Computed values

TiAu [P4/nmm, #129], spin-paired calculation by DFT (r2SCAN) → density 12.01 g/cm³, cohesive energy 4.41 eV/atom, states at Fermi level 1.35 per eV per atom
Li₄CrN₃ [Cmce, #64] by DFT (r2SCAN) → density 2.70 g/cm³, energy above competing phases 15 meV/atom, cohesive energy 3.80 eV/atom
zirconium monohydride [R-3, #148] by DFT (r2SCAN) → density 6.14 g/cm³, energy above competing phases 66 meV/atom, cohesive energy 4.43 eV/atom, states at Fermi level 0.27 per eV per atom
K14Co8O23 [Cm] by r2SCAN+U → density 2.98 g/cm³, energy above competing phases 39 meV/atom